Y₂BeSi₂ (C2/m); r2SCAN; total magnetic moment per atom: 0.16 μ_B/atom
BaCaZr₂O₆ (Imm2); r2SCAN; total magnetic moment per atom: 0.00 μ_B/atom
kesterite copper magnesium tin sulfide; r²SCAN+rVV10; total magnetic moment per atom: 0.00 μ_B/atom
Y₃NiBS₇ (P6₃); r2SCAN; total magnetic moment per atom: 0.00 μ_B/atom
BaZn₄O₅ (P1); r2SCAN; total magnetic moment per atom: 0.00 μ_B/atom
CuGa₂RhS₅ (P1); r2SCAN; total magnetic moment per atom: 0.00 μ_B/atom
ScCr₂Co (Cm); r2SCAN (remark: the magnetic order is undecided); total magnetic moment per atom: 0.00 μ_B/atom
Sr2ScO3 (Immm); r2SCAN; total magnetic moment per atom: 0.00 μ_B/atom
Co₂Si (dicobalt silicide) (Pnma); r2SCAN; total magnetic moment per atom: 0.51 μ_B/atom
PrZn₃MnN₄ (P2₁/m); r2SCAN (remark: 4f moments left out); total magnetic moment per atom: 0.00 μ_B/atom
Ho₂Te₅O₁₃ (P-1); r²SCAN+rVV10 (remark: 4f moments left out); total magnetic moment per atom: 0.00 μ_B/atom
HoNiPb₅ (C2/m); r2SCAN (remark: 4f moments left out); total magnetic moment per atom: 0.00 μ_B/atom
MgFeVO4 (Imma); r²SCAN+U; total magnetic moment per atom: 0.43 μ_B/atom
Mg2MnVO4 (R-3m); r²SCAN+U; total magnetic moment per atom: 0.00 μ_B/atom
Zn₂TiWN₄ (R3m); r2SCAN; total magnetic moment per atom: 0.00 μ_B/atom
Sc2ZrO5 (P-1); r2SCAN; total magnetic moment per atom: 0.00 μ_B/atom
CaRuSb2Te6 (Pm); r2SCAN; total magnetic moment per atom: 0.00 μ_B/atom
In2AlAsP2 (Cmc21); r²SCAN+rVV10; total magnetic moment per atom: 0.00 μ_B/atom
SrAgAs (P63/mmc); r²SCAN+rVV10; total magnetic moment per atom: 0.00 μ_B/atom
Th₃Mo₂Os₅ (P-1); r2SCAN; total magnetic moment per atom: 0.00 μ_B/atom
Sc₃O₄ (P-1); r2SCAN (remark: the magnetic order is undecided); total magnetic moment per atom: 0.00 μ_B/atom
NiMnTi₂N₄ (Pc); r2SCAN; total magnetic moment per atom: 0.00 μ_B/atom
rhombohedral lanthanum orthoferrite; r²SCAN+U; total magnetic moment per atom: 0.00 μ_B/atom [experiment: LaFeO3 (orthorhombic perovskite, Pnma): saturation moment per atom = 0.0088 μB (single crystal, in a saturating field, weak ferromagnetic moment of canted antiferromagnet)]
NbVO₄F₂ (P6₃/mmc); r²SCAN+rVV10; total magnetic moment per atom: 0.00 μ_B/atom
MgV₂TcO₆ (R3); r2SCAN; total magnetic moment per atom: 0.10 μ_B/atom
ZrTa₂C₂ (Cm); r2SCAN; total magnetic moment per atom: 0.00 μ_B/atom
Ag2CrCO2F6 (P-1); r2SCAN (remark: the magnetic order is undecided); total magnetic moment per atom: 0.17 μ_B/atom
SrYO₂ (P2/m); r2SCAN; total magnetic moment per atom: 0.08 μ_B/atom
VPdCuP₂ (P-4m2); r²SCAN+rVV10; total magnetic moment per atom: 0.00 μ_B/atom
Co₄Ni (I4/m); r2SCAN; total magnetic moment per atom: 1.61 μ_B/atom
CsPaSe₃ (Cmcm); HSEsol; total magnetic moment per atom: 0.00 μ_B/atom
Zr₂TiO₆ (Pc); r2SCAN; total magnetic moment per atom: 0.00 μ_B/atom